DFT results

crystal	symmetry	method	ρλ figure of merit along the worst transport axis [×10⁻¹⁶ Ω m²]
Nb₂ScC₂	C2/c	r2SCAN	34.9
PtRh₂Ca₈	Cm	r2SCAN	31.9
Ga₃NiTi₂	Pmm2	r2SCAN	52.4
Ga₅MnSc₃	Amm2	r2SCAN	43.2
Al₂Pt₂Y	I4/mmm	r2SCAN	16.3
AlCu₅	P6̄2m	r2SCAN	8.93
AgPd₂Mg	P4/mmm	r2SCAN	13.8
Rh₃Sc₂Si	R3̄m	r2SCAN	20.0